Simulation summary

At the transition-state theory on HSE06-D3(BJ)//r2SCAN+rVV10 with a ωB97M-V cluster correction level, the etch step (*Ge)(*Si)(*SiCl)SiCl + HCl(g) → (*Si)(*SiCl)SiCl2 + *GeH (HCl breaking the Si-Ge back bond; Ge in place of one of the site's Si neighbours) on Si(100)-(2×1), with one Cl on each dimer atom (1.18 nm² cell) (remark: r2SCAN+rVV10 missed its lab check on barriers) shows a log10 reaction rate (s⁻¹ per free site, from gas, 1 Torr, 25 °C) of -25.8, a log10 reaction rate (s⁻¹ per free site, from gas, 1 Torr, 250 °C) of -13.5, a log10 reaction rate (s⁻¹ per free site, from gas, 1 Torr, 600 °C) of -6.8 and a log₁₀ of the surface reaction rate constant k (s⁻¹) from the adsorbed state at 25 °C of -19.5.

According to transition-state theory on r2SCAN+rVV10, the etch step (*O)3SiF + Cl(g) → (*O)2SiClF + *O• (Cl• breaking the Si-O back bond, from the Si side) on fluorine-covered α-cristobalite SiO₂(101) at 4.9 F atoms/nm² (1.63 nm² surface cell) (remark: this method missed its lab check on barriers; a lower path may exist; semilocal DFT tends to lower or remove radicals' barriers; without the halogen atom's spin-orbit coupling) has a log10 reaction rate (s⁻¹ per free site, from gas, 1 Torr, 25 °C) of -15.0, a log10 reaction rate (s⁻¹ per free site, from gas, 1 Torr, 250 °C) of -6.7 and a log10 reaction rate (s⁻¹ per free site, from gas, 1 Torr, 600 °C) of -2.1.